Simulation summary

With DFT (PBE), we obtain for PrTaO4 (praseodymium orthotantalate) (C2/c) a density of 7.70 g/cm³ and an energy above competing phases of -57 meV/atom.
Calculations on Mn2LuKO6 (Cmmm) with r2SCAN meta-GGA yield a density of 6.69 g/cm³, an energy above competing phases of 97 meV/atom and a cohesive energy of 5.29 eV/atom.
With r2SCAN meta-GGA, we obtain for LiOs (P-6m2) a volume of 13.6 Å³/atom.
Calculations on KCN (potassium cyanide) (Amm2) with r2SCAN meta-GGA yield a volume of 19.5 Å³/atom.